PBEsol gives a single Pt atom adsorbed on the Cu(100) surface at a biaxial tensile strain of 1.5% (remark: the same calculation in r2SCAN+rVV10 missed its lab check on metal adatoms) an E_ads (vs. isolated atom, negative = bound) of -5.642 eV. RPBE predicts that a single molybdenum adatom on Ru(0001) whose surface layer is a quarter Mg (remark: the same calculation in r2SCAN+rVV10 missed its lab check on metal adatoms; the added element's arrangement is assumed) has an E_ads (vs. isolated atom, negative = bound) of -5.197 eV. r2SCAN+rVV10 predicts that Ru_1 on Mo(100) (remark: this method missed its lab check on metal adatoms; the slab's magnetism may be an artefact) has an E_ads (vs. isolated atom, negative = bound) of -6.387 eV. PBEsol gives a single Cu adatom on W(110) with Co in a quarter of its top layer (remark: the same calculation in r2SCAN+rVV10 missed its lab check on metal adatoms; the added element's arrangement is assumed) an E_ads (vs. isolated atom, negative = bound) of -4.069 eV.